Computed values

amorphous InGaZnO4 of low density (4.75 g/cm³), Zn atom (bonded to 3 O; to 4 O without the defect; 2.55 Å from the defect) at an O vacancy holding two H (charge +2; as one H on metal and a hydroxyl; the missing O was bonded to 2 In and 1 Zn; nearest metals In at 2.0 Å, Zn at 2.5 Å, Zn at 2.8 Å, Zn at 3.7 Å and Ga at 4.0 Å) | r2SCAN (remark: such values missed their lab check; a learned potential made the glass; includes a lasting rearrangement of the glass) | zinc-67 quadrupolar coupling C_Q: 56.8 MHz | EFG asymmetry parameter η: 0.39